Calculated properties

r2SCAN+rVV10 gives a substrate-free ZrO$_2$ film 8 cation layers thick, cut parallel to the ($\bar{1}$01) plane of the monoclinic P21/c crystal (biaxially strained by -3%, no adsorbates) (remark: the same calculation in HSE06 missed its lab check; the k-mesh can miss a band edge) an ionization energy (IE) from the bulk VBM to the mean vacuum level of the two faces of 6.82 eV.
r2SCAN+rVV10 predicts that a Pca2_1 Hf$_{0.5}$Zr$_{0.5}$O$_2$ (010) slab in vacuum (6 cation layers) (polarization along the c axis, alternating Hf/Zr layers, bare surfaces) (remark: not checked against measurements; the k-mesh can miss a band edge) has an ionisation energy (mean of both faces) of 7.39 eV, an electron affinity averaged over both surfaces of 3.21 eV and a calculated band gap (counting any surface states) of 4.2 eV.
r2SCAN+rVV10 predicts that a substrate-free HfO$_2$ film 8 cation layers thick, cut parallel to the (110) plane of the monoclinic P21/c crystal (O → NH substitution, 3 per 38 Å² on each side) (remark: the same calculation in HSE06 missed its lab check; sensitive to the arrangement of H; the k-mesh can miss a band edge) has an ionization energy (IE) from the bulk VBM to the mean vacuum level of the two faces of 5.38 eV.